[TM] tetragonal BiTeS2O (P4/nmm), neutral point defect V_O, 40-atom host supercell: density of electronic states g(E) within roughly 0.4 eV on either side of the Fermi level = 0.190 states/eV per atom
[PBEsol] tetragonal Cd5OS4 (I-4m2), point defect Te_S (site 2 of 2), 1 in every 12 substituted (remark: doubtful: it relaxed to a cell whose proportions differ from the given one's by over 8%): substitution energy = 0.88 eV
[r2SCAN] trigonal Ge2BiInTe5 (P3m1), point defect Pb_In, 1 in every 4 substituted (remark: doubtful: it includes the strain energy of another functional's geometry): substitution energy = -0.03 eV
[LDA] ScPt2In, (110) film, about 9 Å thick, with Mg for the outermost In (remark: doubtful): density of electronic states g(E) within roughly 0.2 eV on either side of the Fermi level = 0.545 states/eV per atom
[r2SCAN] tetragonal Be12Pd (I4/mmm), neutral point defect V_Be (site 2 of 3), 52-atom host supercell: mean outward NN displacement Δr around the defect = -0.003 Å, largest atomic shift in the host crystal = 0.320 Å
[PBEsol] monoclinic GeSi5 (P2/c), neutral point defect V_Si (site 2 of 3), supercell of 48 atoms, under germanium-rich conditions: energy of formation = 3.27 eV
[HSE06] tetragonal YPt2Cu2 (I4/mmm): computed VBM–CBM gap = 0.00 eV
[N12] K2TlFeO4 (I-4) (remark: not the ground state): bulk modulus B_0 = 45 GPa
[HSE06] orthorhombic ZrAuGaSn (Pmmm), neutral point defect Au_Zr, relative to the pure elements, supercell of 32 atoms (remark: doubtful: it includes the strain energy of another functional's geometry): energy of formation = 2.69 eV
[PBEsol] orthorhombic CuAuIn (Imma): cell volume per atom = 18.7 Å³/atom
[HSE06] orthorhombic LiScTi2O6 (Pmc21): computed maximum gap around the Fermi energy = 4.899 eV, computed HOMO-LUMO energy gap ΔE_HL = 4.899 eV
[HSE06] Fe6Co, (11-20)-oriented slab, ≈10-Å-thick layer, film plane {321} in the underlying cubic frame, outermost Fe exchanged for Al: computed VBM–CBM gap = 0.00 eV
[r2SCAN] Co2B (I4/mcm), (100) surface, 7.4 Å film (remark: doubtful: it includes the strain energy of another functional's geometry): γ_surf = 3.35 J/m2
[r2SCAN] rhombohedral MgLa2GeO6 (R-3), point defect Li_Ge, 1 in every 4 substituted: computed maximum gap around the Fermi energy = 4.356 eV, computed HOMO-LUMO energy gap ΔE_HL = 0.127 eV
[LDA] orthorhombic Ag7PdAl (Imm2) (remark: doubtful: it includes the strain energy of another functional's geometry): formation energy from the elements = -0.07 eV atom⁻¹
[LDA] cubic Po (Pm-3m), (311)-oriented surface, slab thickness = 5.0 Å: density of electronic states g(E) within roughly 0.2 eV on either side of the Fermi level = 0.783 states/eV per atom
[HSE06] trigonal GaAl3N2P2 (P3m1), (11-20)-oriented surface, slab thickness = 3.5 Å (remark: doubtful: it includes the strain energy of another functional's geometry): γ_surf = 0.40 J/m2
[LDA] rhombohedral Ti4V3C3N4 (R3m), point defect Sn_Ti (site 1 of 4), Sn doping level: 25%: density of electronic states g(E) within roughly 0.4 eV on either side of the Fermi level = 0.471 states/eV per atom
[PBEsol] orthorhombic SrCuMnSe3 (Cmcm): cell volume per atom = 20.6 Å³/atom
[HSE06] PbZrO3 (R-3) (remark: doubtful: it relaxed to a cell whose proportions differ from the given one's by over 8%): formation energy from the elements = -2.59 eV atom⁻¹
[HSE12s] orthorhombic Ti3Nb3Si4 (Amm2): density of electronic states g(E) within roughly 0.4 eV on either side of the Fermi level = 0.273 states/eV per atom
[MS1] MgBeCd2Te4 (Cm), (010) surface, 8.8 Å film (remark: doubtful: it includes the strain energy of another functional's geometry): γ_surf = 0.23 J/m2
[r2SCAN] YbCu2Si2 (I4/mmm), (100) surface, 3.9 Å film (remark: doubtful): γ_surf = 1.55 J/m2
[PBEsol] orthorhombic V2TiMoO8 (Immm): softest optical mode frequency at q = 0 (negative if unstable) = -168.9 1/cm